First-principles data

formula & space group & system & method & remark & result \\
\hline
HfZrO4 & Pc & Al on Zr's site next to interstitial H, net spin 1 μB at charge -1 and 0 μB at charge -2, in a metastable form at charge -2 & HSE06 hybrid DFT & one charge is never the lowest (negative U); from an extrapolated curve; such values missed their lab check & reorganization energy in charge state -2, from the optimized geometry of charge state -1 0.80 eV; S$_{HR}$ in charge state -2, from the geometry of charge state -1 21 \\
ceria (CeO$_{2}$) & Fm$\bar{3}$m & O vacancy, total magnetization (μB): 1 for q = +1, 2 for q = 0 & r2SCAN meta-GGA & such values missed their lab check & reorganization energy in charge state +1, from the optimized geometry of charge state 0 0.20 eV; S$_{HR}$ in charge state +1, from the geometry of charge state 0 3.1; effective phonon energy ħΩ in charge state +1, along the +1/0 configuration coordinate 50 meV; reorganization energy in charge state 0, from the optimized geometry of charge state +1 0.20 eV; S$_{HR}$ in charge state 0, from the geometry of charge state +1 3.0; effective phonon energy ħΩ in charge state 0, along the +1/0 configuration coordinate 41 meV \\
α-GaN & - & Fe-B pair (Fe$_\text{Ga}$–B$_\text{Ga}$), total magnetization (μB): 4 for q = +1, 5 for q = 0 & DD-r²SCAN & may be a broken-symmetry spin state; from an extrapolated curve; such values missed their lab check & reorganization energy in charge state +1, from the optimized geometry of charge state 0 1.01 eV; S$_{HR}$ in charge state +1, from the geometry of charge state 0 25 \\
4H-SiC & P6$_{3}$mc & Si-Al pair (Si$_\text{C}$–Al$_\text{Si}$), on the quasi-cubic site of C and the quasi-cubic site of Si, net spin 1 μB at charge 0 and 0 μB at charge -1 & HISS & the pair isn't bound at some charges; such values missed their lab check & reorganization energy in charge state 0, from the optimized geometry of charge state -1 0.46 eV; S$_{HR}$ in charge state 0, from the geometry of charge state -1 7.8; effective phonon energy ħΩ in charge state 0, along the 0/-1 configuration coordinate 52 meV; reorganization energy in charge state -1, from the optimized geometry of charge state 0 0.50 eV; S$_{HR}$ in charge state -1, from the geometry of charge state 0 7.6; effective phonon energy ħΩ in charge state -1, along the 0/-1 configuration coordinate 59 meV \\